Computed values

According to PW91, 4H-carborundum (P6₃mc, No. 186) (initial space group P63mc) (remark: doubtful: it includes the strain energy of another functional's geometry) has an E − E(P3m1) of -0.19 meV per atom.